Calculated properties

DFT (r2SCAN) gives a neutral Sb vacancy (next to 1 Al, 2 Ga and 1 In) in InGa4AlSb6 (P2) (24-atom cell, from the pure elements) (remark: doubtful: the k-mesh, or the interpolation on it, may be too coarse) a formation enthalpy of 2.67 eV. r²SCAN+rVV10 gives Be3CdZn2Te6 (P3m1) a calculated largest energy gap near the Fermi level of 1.641 eV and a calculated energy separation between the highest filled and lowest empty states of 1.641 eV. DFT (PBEsol) predicts that FrK2F3 (P-3m1) has an enthalpy of formation of -2.63 eV atom⁻¹. GAM gives magnesium-site aluminum in Ca2MgCu2 (P-3m1) (1 out of 6) (remark: doubtful: it relaxed to a cell whose proportions differ from the given one's by over 8%) a ΔE_sub of 0.02 eV. hybrid DFT (HSE06) predicts that a neutral native barium interstitial in Ba2MgB2S6 (C2/m) (33-atom supercell) has a calculated largest energy gap near the Fermi level of 2.870 eV and a calculated energy separation between the highest filled and lowest empty states of 2.870 eV. DFT (PBEsol) predicts that Na2Li2CaBi2 (R-3m) has an enthalpy of formation of -0.60 eV atom⁻¹. DFT (PBEsol) gives a neutral vacancy on the silicon sublattice (next to 4 Si) in Si4Ge3Sn (Amm2) (32-atom supercell, referenced to the pure elements) a formation enthalpy of 1.06 eV. hybrid DFT (HSE06) predicts that a (0 0 1) slab of Au2Ag3 (C2/m) (d_slab = 13.6 Å) has a density of electronic states g(E) within roughly 0.2 eV on either side of the Fermi level of 0.223 states/eV per atom.